Calculated properties

With PBEsol ΔSCF on r2SCAN+rVV10 geometries, we obtain for a C atom (in C5H15N2Si; bonded to 3 H and Si) of the adsorbed product of the step O-H* + SiMe2(NMe2)2 → O-SiMe(NMe2)2* + CH4 on α-cristobalite SiO2(101) slab with single (Q3) silanols at a coverage of 4.9 nm⁻² (surface coverage 0.61 nm⁻²) (remark: not checked against measurements; the product may have lower forms) a C 1s core-level shift with respect to C bound to 3 H and Si in gaseous bis(dimethylamino)dimethylsilane of 0.19 eV.